DFT results

DFT (r2SCAN) gives Zr2AsN [P63/mmc] a lightness (L*) of 76, an a* (CIELAB colour) of 3, a yellowness (b*) of 2 and a chroma C* of 4. r2SCAN+rVV10 predicts that Ag₂As₂Se₅ [#12] has an elastic stiffness constant C44 of 15.5 GPa, an elastic stiffness constant C55 of 6.3 GPa, an elastic stiffness constant C66 of 14.6 GPa, an elastic stiffness constant C15 of -4.8 GPa, an elastic stiffness constant C25 of -3.3 GPa and an elastic stiffness constant C35 of -3.8 GPa.